Simulation summary

## triclinic C6H5FN2 (space group P-1)
rVV10 results
remark: doubtful
CBM effective mass: 5.23 m0

## monoclinic VNbO5 (space group Cc), +2% axial strain in the [010] direction
PBEsol results
remark: doubtful
CBM effective mass: 1.69 m0

## PbZrO3 (space group Amm2), -1.5% uniaxial strain along [001]
AK13 results
CBM effective mass: 0.44 m0

## cubic perovskite potassium metatantalate, +1% equibiaxial strain in (110)
HSE06 results
CBM effective mass: 0.40 m0
experiment: unstrained KTaO3 (perovskite, Pm-3m): electron mass 0.8 m_e (density-of-states, Seebeck coefficient)

## monoclinic C14H24Ge2 (space group C2/m)
rVV10 results
remark: doubtful: two programs disagree under rVV10
CBM effective mass: 2.09 m0

## vacancy-ordered double perovskite Rb2SeBr6 (space group Fm-3m), P = 4 GPa
TASK results
CBM effective mass: 0.34 m0

## hexagonal VNbNa2S4 (space group P-6m2)
PBEsol results
remark: doubtful: the result may have an error that comes from the set-up or the analysis
CBM effective mass: 0.85 m0

## LaTaO4 (space group Pbca), -2.4% biaxial strain in the (001) plane
r2SCAN results
CBM effective mass: 0.57 m0

## triclinic C20Br14N4 (space group P-1), P = 3 GPa
rVV10 results
CBM effective mass: 1.45 m0

## β-magnesium pyrovanadate, -0.5% axial strain in the [010] direction
HSE06 results
remark: doubtful
CBM effective mass: 4.29 m0

## cubic Y4CaSrO8 (space group F-43m), -0.8% equibiaxial strain in (001)
r2SCAN results
CBM effective mass: 0.47 m0

## monoclinic Zn6S5Te (space group C2)
LDA results
CBM effective mass: 0.14 m0